1. MgY3C (magnesium yttrium carbide) [Pm-3m, cubic], at the lattice parameters of MgY3O: HSE06 lowest zone-center optical phonon frequency (negative if imaginary) 103.5 cm^-1